{"compound": "Si-terminated NiSi2(111) with an adlayer of N atoms", "system": "slab cell with a surface area of 1.15 nm²", "method": "optB88-vdW//rev-vdW-DF2", "remark": "not checked against measurements; the surface itself rearranges; lies above a mixture of thinner and denser layers in rev-vdW-DF2; may be far too high, as forms that rebuild the surface were set aside", "adlayer formation energy per adsorbate at 3.5/nm², with gas-phase N2 as the reference state [eV]": -0.01, "adlayer formation energy per adsorbate at 7.8/nm², with gas-phase N2 as the reference state [eV]": -0.30}
{"compound": "atomic hydrogen adsorbed as a layer on Al-terminated θ-CuAl2(001)", "system": "slab cell with a surface area of 1.46 nm²", "method": "RPBE//rev-vdW-DF2", "remark": "not checked against measurements", "adlayer formation energy per adsorbate at 0.7/nm², with gas-phase H2 as the reference state [eV]": -0.03, "adlayer formation energy per adsorbate at 2.7/nm², with gas-phase H2 as the reference state [eV]": -0.02, "adlayer formation energy per adsorbate at 5.5/nm², with gas-phase H2 as the reference state [eV]": 0.00, "adlayer formation energy per adsorbate at 8.2/nm², with gas-phase H2 as the reference state [eV]": 0.00, "adlayer formation energy per adsorbate at 10.9/nm², with gas-phase H2 as the reference state [eV]": 0.00, "adlayer formation energy per adsorbate at 19.2/nm², with gas-phase H2 as the reference state [eV]": 0.08}
{"compound": "overlayer of SiH3 species on the ZrSi2(021) slab terminated by Si atoms (bulk axes c < a < b)", "system": "slab cell with a surface area of 0.92 nm²", "method": "RPBE//rev-vdW-DF2", "remark": "not checked against measurements; at best metastable in rev-vdW-DF2", "mean reaction energy per adsorbate for forming the adlayer from SiH4(g) and H2(g), at 8.7 nm⁻² [eV]": 0.34, "mean reaction energy per adsorbate for forming the adlayer from SiH4(g) and H2(g), at 9.8 nm⁻² [eV]": 0.55}
{"compound": "NH* on Ru(10-11)", "system": "slab cell with a surface area of 0.93 nm²", "method": "rev-vdW-DF2", "mean reaction energy per adsorbate for forming the adlayer from NH3(g) and H2(g), at 1.1 nm⁻² [eV]": -0.98, "mean reaction energy per adsorbate for forming the adlayer from NH3(g) and H2(g), at 4.3 nm⁻² [eV]": -0.89, "mean reaction energy per adsorbate for forming the adlayer from NH3(g) and H2(g), at 7.6 nm⁻² [eV]": -0.75, "mean reaction energy per adsorbate for forming the adlayer from NH3(g) and H2(g), at 9.7 nm⁻² [eV]": -0.58, "mean reaction energy per adsorbate for forming the adlayer from NH3(g) and H2(g), at 10.8 nm⁻² [eV]": -0.47, "mean reaction energy per adsorbate for forming the adlayer from NH3(g) and H2(g), at 11.9 nm⁻² [eV]": -0.29}
{"compound": "atomic iodine adsorbed as a layer on Co/Si-terminated CoSi(100)", "system": "slab cell with a surface area of 1.17 nm²", "method": "optB88-vdW//rev-vdW-DF2", "remark": "not checked against measurements", "adlayer formation energy per adsorbate at 6.0/nm², with gas-phase I2 as the reference state [eV]": -1.43, "adlayer formation energy per adsorbate at 6.8/nm², with gas-phase I2 as the reference state [eV]": -1.28, "adlayer formation energy per adsorbate at 8.5/nm², with gas-phase I2 as the reference state [eV]": -1.04}
{"compound": "adlayer of Cp on Si-terminated tetragonal WSi2(112)", "system": "slab cell with a surface area of 1.24 nm²", "method": "RPBE//rev-vdW-DF2", "remark": "not checked against measurements", "mean reaction energy per adsorbate for forming the adlayer from CH4(g) and H2(g), at 0.8 nm⁻² [eV]": 6.22, "mean reaction energy per adsorbate for forming the adlayer from CH4(g) and H2(g), at 1.6 nm⁻² [eV]": 6.30, "mean reaction energy per adsorbate for forming the adlayer from CH4(g) and H2(g), at 2.4 nm⁻² [eV]": 6.35, "mean reaction energy per adsorbate for forming the adlayer from CH4(g) and H2(g), at 3.2 nm⁻² [eV]": 6.43, "mean reaction energy per adsorbate for forming the adlayer from CH4(g) and H2(g), at 4.0 nm⁻² [eV]": 6.61, "mean reaction energy per adsorbate for forming the adlayer from CH4(g) and H2(g), at 4.8 nm⁻² [eV]": 6.90}
{"compound": "an adlayer of CH3O on Si-terminated C49-TiSi2(021) (axes a < c < b)", "system": "1.36 nm² cell", "method": "RPBE//rev-vdW-DF2", "remark": "not checked against measurements; the surface itself rearranges; at best metastable in rev-vdW-DF2; may be far too high, as forms that rebuild the surface were set aside", "mean formation energy per adsorbate at 11.1 per nm², referenced to CH4(g), H2O(g) and H2(g) [eV]": 1.27, "mean formation energy per adsorbate at 13.3 per nm², referenced to CH4(g), H2O(g) and H2(g) [eV]": 1.81}
{"compound": "an adlayer of OH on Al/Ni-terminated NiAl(110)", "system": "0.94 nm² cell", "method": "r2SCAN+rVV10//rev-vdW-DF2", "remark": "not checked against measurements; the surface itself rearranges", "mean reaction energy per adsorbate for forming the adlayer from H2O(g) and H2(g), at 12.8 nm⁻² [eV]": -1.00, "mean reaction energy per adsorbate for forming the adlayer from H2O(g) and H2(g), at 14.9 nm⁻² [eV]": -0.97}
{"compound": "adlayer of iPr-amd on Al/Co-terminated CoAl(110)", "system": "1.6 nm² cell, iPr-amd: N,N'-diisopropylacetamidinate", "method": "rev-vdW-DF2", "remark": "not checked against measurements; a forced packing, past saturation", "mean formation energy per adsorbate at 2.5 per nm², referenced to CH4(g), NH3(g) and H2(g) [eV]": 6.46}
{"compound": "an adlayer of CH3C on Hf/N-terminated HfN(100)", "system": "1.03 nm² cell", "method": "r2SCAN+rVV10//rev-vdW-DF2", "remark": "not checked against measurements; the program warned about an electronic state", "mean reaction energy per adsorbate for forming the adlayer from CH4(g) and H2(g), at 6.8 nm⁻² [eV]": 2.85, "mean reaction energy per adsorbate for forming the adlayer from CH4(g) and H2(g), at 7.8 nm⁻² [eV]": 2.93, "mean reaction energy per adsorbate for forming the adlayer from CH4(g) and H2(g), at 8.8 nm⁻² [eV]": 3.01, "mean reaction energy per adsorbate for forming the adlayer from CH4(g) and H2(g), at 9.7 nm⁻² [eV]": 3.16}
{"compound": "SiCl* on Rh(211)", "system": "slab cell with a surface area of 1.07 nm²", "method": "rev-vdW-DF2", "remark": "the surface itself rearranges; at best metastable in rev-vdW-DF2", "mean formation energy per adsorbate at 10.3 per nm², referenced to SiH4(g), HCl(g) and H2(g) [eV]": -2.64}
{"compound": "homoatomic Mo adatoms on the molybdenum (321) surface", "system": "slab cell with a surface area of 1.11 nm²", "method": "RPBE//rev-vdW-DF2", "remark": "not checked against measurements", "ΔE_f per adsorbate at 0.9 nm^-2 vs. Mo(s), mean [eV]": 0.50, "ΔE_f per adsorbate at 5.4 nm^-2 vs. Mo(s), mean [eV]": -0.02, "ΔE_f per adsorbate at 10.8 nm^-2 vs. Mo(s), mean [eV]": 0.00, "ΔE_f per adsorbate at 16.2 nm^-2 vs. Mo(s), mean [eV]": 0.00}